DFT results

formula	case	theory	remark	result
amorphous Si<sub>3</sub>N<sub>4</sub> with 4.3×10¹⁴ cm⁻² NH<sub>2</sub> and 4.3×10¹⁴ cm⁻² NH	reaction N-H* + MoO2Cl2 → N-MoO2Cl* + HCl at a full inhibitor layer of benzenethiol (bound by PhSH + NH2* → C6H5S* + NH3; 3.4 per nm²), 10 Pa gas pressure, 1.16 nm² cell	transition-state theory on ωB97M-V//r2SCAN+rVV10	not checked against measurements; its edge-sharing tetrahedra may be unusually reactive; one patch of a glass that a learned potential made; the slab has a lower form; with estimated vibrations	activation energy for reaction out of the adsorbed state from the Arrhenius equation at 400 °C 1.56 eV; log10 of the forward rate constant from the adsorbed state (s⁻¹) at 400 °C 1.5; lg(k<sub>rev</sub>/s⁻¹), T = 400 °C 8.5; Arrhenius activation energy for product desorption into the gas phase at 400 °C 0.36 eV; log10 of the desorption rate constant of the gaseous product in s⁻¹ at 400 °C 12.7; decadic logarithm of the reaction probability per incident molecule at 400 °C -11.1
amorphous SiO<sub>2</sub> film surface with an areal OH density of 4.1/nm²	reaction O-H* + HfCl4 → O-HfCl3* + HCl at a full inhibitor layer of (3-aminopropyl)triethoxysilane (bound by APTES + H* → SiC7H18NO2* + C2H6O; 1.4 per nm²), 10 Pa gas pressure, 1.45 nm² cell	transition-state theory on rev-vdW-DF2//r2SCAN+rVV10	not checked against measurements; from a constrained structure, not a true saddle; one patch of a glass that a learned potential made; the products lie above the transition state; the slab has a lower form; with estimated vibrations	activation energy for reaction out of the adsorbed state from the Arrhenius equation at 250 °C 0.14 eV; log10 of the forward rate constant from the adsorbed state (s⁻¹) at 250 °C 11.8; decadic logarithm of the reaction probability per incident molecule at 250 °C -0.3